Simulation summary

With hybrid DFT (HSE06), we obtain for Fr₂NiH₄ (I4/mmm, No. 139) a theoretical minimum vertical band gap of 2.665 eV and a median of the optical transition energies of 9.068 eV. With HSEsol, we obtain for CrFeB₄ (P6/mmm, No. 191) (remark: doubtful: it relaxed to a cell whose proportions differ from the given one's by over 8%) a net spin moment of 0.96 μB per atom.